Computed values

Calculations on the Zr$_{7}$N$_{9}$(10$\bar{2}$) surface (C2/m, #12) with r²SCAN yield a surface energy γ of 1.7 J/m².

Calculations on the Zr$_{7}$Hf$_{2}$Mg$_{3}$Li$_{12}$N$_{18}$(11$\bar{3}$) surface (Cm, #8) with r²SCAN yield a surface energy γ of 1.7 J/m².

With r²SCAN, we obtain for the (001) surface of NiAl3 (C2/m) (no spin) a surface energy γ of 1.2 J/m².

With r²SCAN, we obtain for the Cu$_{4}$Ac$_{3}$Si$_{4}$(001) surface (P$\bar{4}$m2, #115) a surface energy γ of 1.2 J/m².

Calculations on the PtCs$_{2}$Ge$_{2}$(010) surface (Cmcm, #63) with r²SCAN+rVV10 (remark: perhaps lowered by a distortion) yield a surface energy γ of 0.3 J/m².

Calculations on the Bi$_{10}$Ca$_{2}$O$_{17}$(001) surface (P1, #1) with r²SCAN+rVV10 yield a surface energy γ of 0.2 J/m².

With r²SCAN, we obtain for the NbInO$_{3}$(10$\bar{1}$0) surface (R3m, #160) a surface energy γ of 0.3 J/m².

Calculations on the In$_{8}$Ge$_{7}$O$_{28}$C(12$\bar{2}$) surface (P1, #1) with r²SCAN yield a surface energy γ of 0.9 J/m².

Calculations on the Pd$_{2}$TiLi(111) surface (Fm$\bar{3}$m, #225) with r²SCAN yield a surface energy γ of 1.4 J/m².

With r²SCAN, we obtain for the BiSn$_{3}$Sc$_{2}$(001) surface (I4$_{1}$/amd, #141) a surface energy γ of 0.6 J/m².

Calculations on the (100) surface of Na7AgSi4O12 (P1) with r²SCAN yield a surface energy γ of 0.5 J/m².

With r²SCAN, we obtain for the (111) surface of SrLaGa3O7 (Cmm2) a surface energy γ of 1.2 J/m².

Calculations on the (107) surface of Pd2Cu3Hg2 (I4mm) with r²SCAN yield a surface energy γ of 1.1 J/m².

Calculations on the (11-2) surface of BaTi6O13 (P-1) with r²SCAN yield a surface energy γ of 0.8 J/m².

Calculations on the Zr$_{2}$BS(10$\bar{1}$2) surface (P6$_{3}$/mmc, #194) with r²SCAN yield a surface energy γ of 1.9 J/m².

Calculations on the GaZr(010) surface (Cmcm, #63) with r²SCAN yield a surface energy γ of 1.5 J/m².

With r²SCAN+rVV10, we obtain for the (12-1) surface of PbSeO4 (C2/c) a surface energy γ of 0.5 J/m².

With r²SCAN, we obtain for the (110) surface of chalcopyrite CuGaSe2 (I-42d) a surface energy γ of 0.4 J/m².

Calculations on the CaF$_{2}$(100) surface (P4$_{2}$/mnm, #136) with r²SCAN yield a surface energy γ of 0.7 J/m². Experiment gives CaF2 (fluorite, Fm-3m) a surface energy of 0.45 J/m² (controlled cleavage).

Calculations on the Ir$_{2}$RuPdTe$_{8}$(100) surface (P2$_{1}$/m, #11) with r²SCAN+rVV10 yield a surface energy γ of 0.8 J/m².

With r²SCAN, we obtain for the Zn$_{8}$Pt$_{3}$Ta$_{19}$(001) surface (Cm, #8) a surface energy γ of 2.4 J/m².

With r²SCAN+rVV10, we obtain for the (110) surface of LaBiSe (P4/nmm) a surface energy γ of 0.7 J/m².

With r²SCAN, we obtain for the (110) surface of monoclinic CoSb2 (P21/c) (no spin) a surface energy γ of 1.1 J/m².

Calculations on the ferroelectric NbLiO$_{3}$(01$\bar{1}$2) surface (R3c, #161) with r²SCAN yield a surface energy γ of 0.9 J/m².

Calculations on the Zn$_{8}$Li$_{10}$N$_{9}$(0001) surface (P31m, #157) with r²SCAN yield a surface energy γ of 0.8 J/m².

Calculations on the Ti$_{8}$Ge$_{16}$O$_{47}$Te(1$\bar{1}$0) surface (P1, #1) with r²SCAN yield a surface energy γ of 0.7 J/m².

With r²SCAN, we obtain for the GaCu$_{5}$Si$_{2}$Se$_{8}$(01$\bar{1}$) surface (P1, #1) a surface energy γ of 0.4 J/m².

Calculations on the Ir$_{3}$La$_{13}$O$_{24}$(3$\bar{2}$$\bar{1}$8) surface (R$\bar{3}$, #148) with r²SCAN yield a surface energy γ of 1.1 J/m².

With r²SCAN, we obtain for the Ga$_{15}$InAs$_{16}$(10$\bar{1}$3) surface (P3m1, #156) a surface energy γ of 0.8 J/m².

Calculations on the AlZn$_{2}$Hf(112) surface (P4/mmm, #123) with r²SCAN yield a surface energy γ of 2.0 J/m².

Calculations on the ReHfSi(11$\bar{2}$1) surface (P$\bar{6}$2m, #189) with r²SCAN yield a surface energy γ of 2.7 J/m².

With r²SCAN+rVV10, we obtain for the (110) surface of CuAl2PN4 (I-4) a surface energy γ of 3.0 J/m².